DFT results

Si, V_{Si}–V_{Si}, charge +1, spin 1/2, about C2h symmetry, nucleus: Si with 4 Si at 2.35 to 2.37 Å, 5.91 Å from the atom with the most spin, mean of 4 alike
functional: r2SCAN on HSE06 geometries
remark: the ground state is unsure; not the lowest state that a search found; the isotropic part lacks core polarization
isotropic hyperfine interaction with the ²⁹Si nucleus: -8.47 MHz
axial component b of the ²⁹Si hyperfine tensor (A∥ = a + 2b): -1.40 MHz